DFT results

Compound & Symmetry & Functional & Result & observed \\
\hline
ordered AlAs$_{0.25}$P$_{0.75}$ & P$\bar{4}$3m & HSEsol & mean atomic volume 20.8 Å³ per atom & - \\
Th$_2$N$_2$Te & I4/mmm & HSE06 hybrid DFT & computed lowest direct bandgap 2.40 eV; volumetric mass density 9.38 g/cm^3 & density = 9.44 g/cm³ ((Na0.25Bi0.75)2O2Cl type, X-ray density) \\